Simulation summary

crystal	symmetry	system	functional	result
Cd2SSe	Pmmn	neutral S-on-Se antisite, 32-atom cell	DFT-HSE06	average outward displacement of the defect's nearest neighbors -0.055 Å; maximum change in position of a host atom 0.064 Å
Br<sub>6</sub>Pb<sub>2</sub>Sr	C2/m, monoclinic	-	rVV10	mean atomic volume 35.7 Å³ per atom
Ba<sub>3</sub>Mn<sub>2</sub>O<sub>9</sub>W	P-3m1, trigonal	Pt-for-Mn substitution, 1 in every 4 substituted	TASK	M<sub>tot</sub> per cell 13 Bohr magnetons; largest on-site spin moment 4.397 Bohr magnetons
Ge<sub>6</sub>TaV<sub>2</sub>	C222, orthorhombic	-	r2SCAN+rVV10	D(E) averaged from about 0.4 eV below to about 0.4 eV above E<sub>F</sub> 0.420 states/eV per atom
AgLa<sub>2</sub>Sr	P4mm, tetragonal	-	DFT-r2SCAN	lattice parameter a 3.852 Å; length of lattice vector c 9.464 Å
BaN<sub>3</sub>W	C2/m, monoclinic	(0 1 0) slab, 5.8 Å thick film	MACE-MPA-0+D3(BJ) (machine-learned potential)	γ<sub>surf</sub> 0.97 J m-2
RuSeTe	P2<sub>1</sub>3, cubic	neutral Ru on the Te site, 24 atoms per supercell	DFT-r2SCAN	average outward displacement of the defect's nearest neighbors -0.134 Å; maximum change in position of a host atom 0.141 Å
O<sub>3</sub>TiV	R-3, rhombohedral	Cl-for-O substitution, 1 in every 24 substituted	DFT-PBEsol	M<sub>tot</sub> per cell 0.995 Bohr magnetons; largest on-site spin moment 1.552 Bohr magnetons